monoclinic Pd<sub>4</sub>CuAg (C2/m) | GGA-PBEsol | near-Fermi-level density of states (DOS, window half-width ≈ 0.2 eV) 1.328 states/eV per atom
triclinic C<sub>11</sub>H<sub>13</sub>ClN<sub>2</sub>O (P-1), [100] axis strained uniaxially by +0.5% | r²SCAN+D3(BJ) | calculated lowest direct bandgap 3.325 eV